PET-OMAD-S (machine-learned potential) gives 1T-PdSe2 a heat of formation of -0.33 eV/atom.
PBEsol predicts that MoWRu2Ni4Si10 (C2) has a heat of formation of -0.32 eV/atom.
HSE06 gives LiRb2AsF6 (Fm-3m) a heat of formation of -2.58 eV/atom.
LDA gives Al4CuCo5 (P4/mmm) (remark: doubtful: it includes the strain energy of another functional's geometry) a heat of formation of -0.44 eV/atom.
SCAN+rVV10 gives Sn2Mn2Lu (I4/mmm) (remark: not the ground state; doubtful: it includes the strain energy of another functional's geometry) a heat of formation of -0.23 eV/atom.
PBEsol predicts that Hg2Mn3MgTe6 (C2) has a heat of formation of -0.12 eV/atom.
r2SCAN+rVV10 gives CoZrSi3 (Cmmm) (remark: doubtful: it includes the strain energy of another functional's geometry) a heat of formation of -0.64 eV/atom.
optB86b-vdW predicts that V3Se2Te4 (P-6m2) (remark: doubtful: it includes the strain energy of another functional's geometry) has a heat of formation of -0.40 eV/atom.
r2SCAN+D3(BJ) predicts that Nb2Sn3Te10 (C2/m) has a heat of formation of -0.26 eV/atom.
PBEsol gives Be2KBO3H2 (R32) a heat of formation of -1.78 eV/atom.
LDA predicts that Sb2Se5 (C2/m) (remark: doubtful: it includes the strain energy of another functional's geometry) has a heat of formation of -0.06 eV/atom.
r2SCAN predicts that SnAu6Rb2Si (R3m) has a heat of formation of -0.29 eV/atom.